compound	case	theory	remark	mean energy of the majority-spin V d level in the conduction band relative to the VBM [eV]	E_min(V d, majority spin, CB) − E_VBM [eV]	top of the V d level for majority spin inside the conduction band, VBM-referenced [eV]	majority-channel occupation of the conduction-band V d level [%]	fraction on V of the V d level in the majority-spin conduction band [%]
V-substituted SiGe (F-43m, 3.12% V occupancy on the Si site, 7.3×10²⁰ cm⁻³)	periodically doped ordered alloy, neutral impurities, r2SCAN cell parameters from before doping, excluding SOC	DFT-r2SCAN	not checked against measurements	1.27	0.93	1.64	0.0	48